We ran r²SCAN on a (1 0 1)-oriented YbBr₂ surface (Pnnm, no. 58) and found that its surface energy σ is 0.32 J/m².